{"compound": "strontium gallate (SrGa2O4)", "space_group": "Pnma", "method": "MACE-MPA-0 (machine-learned potential)", "shear modulus (Hill average) [GPa]": 70.33, "Young's modulus (Hill average) [GPa]": 181.9, "Poisson's ratio (Hill average)": 0.293, "longitudinal speed of sound in a polycrystal [km/s]": 6.301, "transverse speed of sound in a polycrystal [km/s]": 3.409, "elastic Debye temperature [K]": 503.1}
{"compound": "LiClF2", "space_group": "R-3m", "method": "AFQMC", "cohesive energy [eV/atom]": 2.874}
{"compound": "ScAl4P5", "space_group": "I-4", "method": "DFT (LDA)", "remark": "doubtful", "mean electron effective mass [electron masses]": 0.60}
{"compound": "Sc2SeP", "space_group": "R-3m", "method": "hybrid DFT (HSE06)", "remark": "without LO-TO splitting", "highest zone-center phonon frequency [cm⁻¹]": 353}